## TlIn4Al6IrO18 (space group P-31m)
r²SCANh results
net magnetic moment: 0.00 μB per atom